Calculated properties

Within r²SCAN, S migration by the vacancy mechanism in LiTaO3 (R3c) (rhombohedral, on O's site, paired with a vacancy of O, charge +2) (remark: The lowest form's or the saddle's largest moves, in the smaller cell and then in HSE06, add up to over 0.8 Å, so HSE06's value is less sure) is found to have a 2D migration barrier in the (0 0 1) plane of 1.71 eV and an upper limit on E_mig for 3D diffusion of 1.85 eV.

Within r2SCAN with HSE06 band edges, a V_Bi center in Bi6HfO16P2 (C2, No. 5) (growth environment most conducive to this defect, lattice site 4c (0.18, 0.56, 0.02)) is found to have a formation energy with the Fermi level at midgap of 1.64 eV.

A Ti_Al center in andalusite (Al2SiO5) (site multiplicity 4, Wyckoff letter e, coordinates 0 0 0.24) was studied in r2SCAN with HSE06 band edges, where its emission FWHM at room temperature for hole capture in charge state 0 equals 0.80 eV.

Within r²SCAN, a random alloy of BaSrNb5O9 (P4/mmm) is found to have an enthalpy of formation of -2.80 eV atom⁻¹.

Within r2SCAN+U, a statistically disordered mixed crystal of CaSn0.75V0.25O3 (Pnma, No. 62) is found to have an average magnitude of the local V spin moment (atomic spheres) of 0.79 Bohr magnetons.

ZnSeO3·H2O (P21/c, No. 14) was studied in r2SCAN+rVV10, where its closest H–O contact distance equals 0.98 angstrom, its closest Se–O contact distance equals 1.67 angstrom and its closest Zn–O contact distance equals 2.02 angstrom.

F on O's site next to a vacancy of Si in alpha-quartz SiO2 (P3221) was studied in r²SCAN (remark: F_O–v_Si(-3) may not be converged; the host may rearrange around v_Si(-2)), where its binding energy Eb ((F_O-V_Si)³⁻ from F_O⁻ + V_Si²⁻, positive = bound) equals 6.16 eV.

A N_O center in Hg2SrO2Cl2 (P21/c, No. 14) (site multiplicity 4, Wyckoff letter e, coordinates 0.33 0.08 1.0) was studied in r2SCAN with HSE06 band edges, where its triple donor level (3+/2+) above Ev equals 0.30 eV, its triple donor level (3+/2+) below Ec equals 2.78 eV, its acceptor level (0/-) above Ev equals 1.79 eV and its acceptor level (0/-) below Ec equals 1.29 eV.